First-principles data

Task: estimate the MACE-MPA-0 (machine-learned potential) result for Mn₅Au₆ [Immm, no. 71] (remark: not the ground state).
Answer: volume 17.4 Å³ per atom

Q: What does DFT-r2SCAN give for Y4IrTe3 [I4/mmm]?
A: The volume is 28.0 Å³ per atom.

Q: What does DFT-PBEsol give for RuIrNi2Al4 [Pmm2]?
A: The volume is 12.6 Å³ per atom.

Q: What does DFT-r2SCAN give for Mo₁₂AlTi [P2/m, no. 10] (at 3 GPa)?
A: The volume is 15.4 Å³ per atom.